compound, symmetry, system, method, electronic DOS in a window of about ±0.4 eV centered on the Fermi energy [states/eV per atom], spin polarization around the Fermi energy [%], total spin magnetic moment of the cell [Bohr magnetons], max. atomic spin moment ms [Bohr magnetons]
Ni3In, Pm-3m, "Fe substituting for In, 1 in 8", HSE, 0.296, -10.88, 15.8, 3.523